Calculated properties

PBEsol on HSE06 geometries gives germanium replacing phosphorus (GeP) in zinc-blende InP in F-43m, cubic (charge 0, spin 1/2, about C1 symmetry, nucleus: In with 3 P at 2.56 to 2.57 Å and 1 Ge at 2.57 Å, 2.57 Å from the atom with the most spin) (remark: sensitive to the k-mesh; the isotropic part lacks core polarization) a Fermi contact hyperfine parameter a of ¹¹⁵In of -55.6 MHz and a ¹¹⁵In anisotropic HF coupling A_aniso (A∥ = A_iso + 2A_aniso) of -1.03 MHz.
r2SCAN+rVV10 gives the reaction Zn-O-H* + ZrCl4 → Zn-O-ZrCl3* + HCl (next cycle's ligand exchange; following O-H* + ZnMe2 → O-ZnMe* + CH4 and then O-ZnMe* + H2O → O-Zn(OH)* + CH4; the grafted Zn is bonded to one O and one OH of the surface) on α-cristobalite SiO2(101) with 4.9 single silanols per nm² (1.63 nm² cell) (remark: not checked against measurements) an adsorption energy E_ads of the reactant (negative = exothermic) of -1.89 eV, a reaction energy from separated reactants to separated products of -0.42 eV, an energy of reaction ΔEr at the most favourable site studied (reactants and products both separated) of -0.51 eV, a reaction energy ΔE from non-interacting reactants to adsorbed products, desorption not included of -0.91 eV and an energy cost of releasing the product molecule from the surface into the gas phase of 0.49 eV.